formula, system, theory, remark, electromechanical coupling kt² [%]
P6_3mc AlN, "(0001)-oriented film, 0% biaxial strain", r2SCAN, the same calculation in r2SCAN+rVV10 missed its lab check, 6.5
wurtzite AlN with 16.7% Mg and 8.33% Ta on the cation sublattice, "(0001) epitaxial film, -3% biaxial strain, alloy modeled by one Al₃₆Mg₈Ta₄N₄₈ SQS", r2SCAN+rVV10, this method missed its lab check, 4.0
wurtzite Zn0.67Mg0.33O with Y on 12.5% of the cation sites and compensating vacancies on 6.25% of the cation sites, "stress-free, one quasi-random Zn23Mg16Y6O48 cell", HSE06, not checked against measurements, 16.3
"wurtzite Al₀.₆₇Sc₀.₃₃N doped with Ti (12.5% of cation sites), charge-compensated by cation vacancies (4.17% of cation sites)", "0 GPa, Al₂₄Sc₁₆Ti₆N₄₈ quasirandom supercell, single configuration", r2SCAN, the same calculation in r2SCAN+rVV10 missed its lab check, 30.3